clean Mo(110), surface Mo atom (bonded to 10 Mo, and to 2 C of the adsorbate; level with the adsorbate-free surface's top heavy atom; one of 3 alike) beside intact adsorbed benzaldehyde, at a coverage of 0.89/nm² | r²SCAN ΔSCF on r²SCAN+rVV10 geometries (remark: its lab check passed, but had no case like this) | Mo 3d5/2 core-level binding energy relative to E_F (calibrated against one experimental peak): 227.81 eV | E_B(Mo 3d5/2) − E_B(substrate Mo 3d5/2): -0.08 eV | Mo 3d5/2 XPS shift due to initial-state effects, measured from the substrate's own peak: -0.01 eV | final-state contribution to the Mo 3d5/2 core-level shift relative to the substrate peak: -0.07 eV